Computed values

| compound | symmetry | system | theory | remark | substitution energy [eV] |
|---|---|---|---|---|---|
| 1T-HfS₂ | - | erbium on the hafnium site, 1 of 9 replaced | r2SCAN+D3(BJ) | - | -0.01 |
| chalcopyrite BeGeAs₂ | - | selenium on the arsenic site, 1 of 20 replaced | r2SCAN+D3(BJ) | - | 0.69 |
| RhPt₃ | I4/mmm | gold on the rhodium site, 1 of 8 replaced | MACE-MPA-0 (machine-learned potential) | - | 0.48 |
| Ti₄CuGaN₂ | P6̄m2 | gold on the copper site, 1 of 4 replaced | hybrid DFT (HSE06) | - | -1.09 |
| A15 Ta₃Au | - | indium on the gold site, 1 of 8 replaced | vdW-DF3-opt2 | doubtful: it includes the strain energy of another functional's geometry | 0.69 |
| Fe₃Al₂Si₃ | P1̄ | zinc on the aluminum site (15-fold site), 1 of 8 replaced | r2SCAN+rVV10 | - | 0.93 |
| In₅Ga₃TeSe₇ | P3m1 | mercury on the indium site (site 5 of 5), 1 of 15 replaced | DFT (LDA) | doubtful: it includes the strain energy of another functional's geometry | 1.11 |
| Hg₃SSe₂ | Cm | zinc on the mercury site (next to 1 S and 3 Se), 1 of 18 replaced | PET-MAD-S 1.6 (machine-learned potential) | - | -1.21 |
| Gd₂ZnO₄ | C2/m | silver on the zinc site, 1 of 4 replaced | SevenNet-0 (machine-learned potential) | - | 2.23 |
| inverse perovskite Sr₃SnO | - | arsenic on the tin site, 1 of 7 replaced | PET-OMat-S (machine-learned potential) | - | -0.16 |
| BaPdRhGe₂ | I4̄m2 | indium on the palladium site, 1 of 5 replaced | PET-MAD-S 1.6 (machine-learned potential) | doubtful: it relaxed to a cell whose proportions differ from the given one's by over 8% | 1.47 |
| wurtzite ZnO | P63mc | Pd substituting for Zn, 1 in 18 | DFT (r2SCAN) | - | 4.49 |
| LaScBi2O6 | R3 | Sn substituting for Bi (site 2 of 2), 1 in 6 | DFT (PBEsol) | - | 0.24 |
| Ti₂Pd₃Te₈Se₂ | P3m1 | niobium on the titanium site (next to 3 Se and 3 Te), 1 of 6 replaced | rVV10 | - | 1.20 |
| zero-dimensional perovskite Cs₄PbBr₆ | - | bismuth on the lead site, 1 of 4 replaced | DFT (r2SCAN) | - | 2.52 |
| YSi3 | I4/mmm | Ca substituting for Y (17-fold site), 1 in 8 | PET-OMat-S (machine-learned potential) | - | 0.72 |